## Na2LaO6I in R-3
DFT (PBEsol) results
mean electron mass: 0.77 m_e

## GaBiIn2S6 in Cm, no. 8
r²SCAN+D3(BJ) results
mean electron mass: 0.59 m_e